Calculated properties

With PBEsol on rescaled r2SCAN geometries, we obtain for a free-standing 1.91 nm diameter [001] nanowire of CuAl₂ (space group I4/mcm) (96-atom Al₆₄Cu₃₂ repeat unit) (remark: this method missed its lab check on elements' work functions) a work function of 4.38 eV.

Calculations on an adlayer of CH3O on Hf/N-terminated HfN(100) (1.03 nm² cell) with rev-vdW-DF2 (remark: lies above a mixture of thinner and denser layers in rev-vdW-DF2; the program warned about an electronic state) yield a work function (2.9 per nm²) of 3.10 eV, a mean Bader charge per adsorbate (2.9 per nm²) of -0.65 e, a work function (3.9 per nm²) of 2.99 eV, a mean Bader charge per adsorbate (3.9 per nm²) of -0.63 e, a work function (5.8 per nm²) of 3.05 eV and a mean Bader charge per adsorbate (5.8 per nm²) of -0.62 e.

Calculations on a free-standing 3.99 nm thick (111) film of CoSi2 (space group Fm-3m) (39 atomic layers, both faces Si-terminated and cut 0.77 Å above the next Co layer) with r²SCAN (remark: this method missed its lab check on elements' work functions) yield a work function of 5.19 eV.

With rev-vdW-DF2, we obtain for an adlayer of dmap on Ni-terminated δ-Ni2Si(100) (axes b < a < c) (1.57 nm² cell, dmap: 1-dimethylamino-2-propoxide) a work function (0.6 per nm²) of 4.03 eV, a mean Bader charge per adsorbate (0.6 per nm²) of -0.67 e, a work function (1.3 per nm²) of 3.43 eV, a mean Bader charge per adsorbate (1.3 per nm²) of -0.69 e, a work function (1.9 per nm²) of 3.01 eV and a mean Bader charge per adsorbate (1.9 per nm²) of -0.72 e.

Calculations on single Ag atom on S-deficient freestanding monolayer 1T-TiS₂, with a closest pair of S atoms removed from the top and bottom surfaces (as-landed position, N_sheet = 46 with PBC) with r2SCAN+rVV10 yield a work function (on the atom's side) of 5.44 eV.

Calculations on an adlayer of PF3 on Co/Si-terminated CoSi(100) (1.17 nm² cell) with rev-vdW-DF2 yield a work function (3.4 per nm²) of 5.47 eV, a mean Bader charge per adsorbate (3.4 per nm²) of -0.04 e, a work function (4.3 per nm²) of 5.52 eV, a mean Bader charge per adsorbate (4.3 per nm²) of -0.04 e, a work function (5.1 per nm²) of 5.56 eV and a mean Bader charge per adsorbate (5.1 per nm²) of -0.03 e.

Calculations on a free-standing 0.62 nm thick (111) film of Cu (space group Fm-3m) (3 atomic layers, with 9 Cl atoms/nm² adsorbed in an ordered layer on the top face) with RPBE on rescaled r2SCAN geometries (remark: this method missed its lab check on elements' work functions) yield a work function (mean of the top and bottom faces) of 4.96 eV.

Calculations on N-adatom-covered hexagonal MoSi₂(10-11) (Si-terminated) (A = 1.07 nm²) with rev-vdW-DF2 (remark: the surface itself rearranges) yield a work function (14.1 per nm²) of 5.29 eV and a mean Bader charge per adsorbate (14.1 per nm²) of -2.11 e.

With r2SCAN+rVV10, we obtain for aluminum (111) surface, bare before adsorption, with 4.8 × 10¹⁴ F atoms/cm² adsorbed (cell area 0.83 nm²) (remark: a rebuilt layer, which a real surface needn't reach; this method missed its lab check on level shifts) a work function of 4.61 eV and a change in work function from the unmodified surface of 0.42 eV.

Calculations on an adlayer of OH on Mo(110) (1.12 nm² cell) with rev-vdW-DF2 yield a work function (8.0 per nm²) of 3.37 eV, a mean Bader charge per adsorbate (8.0 per nm²) of -0.62 e, a work function (10.7 per nm²) of 3.94 eV, a mean Bader charge per adsorbate (10.7 per nm²) of -0.59 e, a work function (14.3 per nm²) of 3.70 eV and a mean Bader charge per adsorbate (14.3 per nm²) of -0.58 e.

With RPBE//r2SCAN+rVV10, we obtain for NiSi(010) (Pnma, b < a and b < c) with 10.6 I atoms per nm² adsorbed on the clean surface (cell area 1.13 nm²) (remark: a rebuilt layer, which a real surface needn't reach; the starting surface has a lower form) a work function of 4.68 eV and a change in work function from the unmodified surface of 0.13 eV.

Calculations on a free-standing 0.95 nm thick (100) film of Rh (space group Fm-3m) (number of atomic layers N = 5) with PBEsol on rescaled r2SCAN geometries (remark: this method missed its lab check on elements' work functions) yield a work function of 5.23 eV.